Simulation summary

Compound  Space group  Functional  Result
PdTiO4  Cmmm  r²SCAN  shear modulus 85.4 GPa; Young's modulus 229 GPa; Poisson ratio 0.34; density 5.74 g/cm³; hydrostatic bulk modulus 234 GPa; universal anisotropy index 7.4
K2PuF6  Immm  r²SCAN  sizes of spin moments (with spin-orbit coupling, Pu) 3.40 μB; net spin moment (with spin-orbit coupling) 3.85 μB per formula unit